{"formula": "ErPS", "sg": "Pnma, No. 62", "xc": "r²SCAN", "remark": "4f levels left out", "slope of E_g versus pressure [meV/GPa]": -58.9, "calculated bandgap volume deformation potential α_V [eV]": 5.33, "calculated derivative of the smallest direct gap with respect to ln V [eV]": 5.23, "bulk modulus (K) [GPa]": 90.5}